formula & space group & functional & NN Ir–Al separation [Å] \\
\hline
Ir3Al4 & R-3m & DFT-r2SCAN & 2.49 \\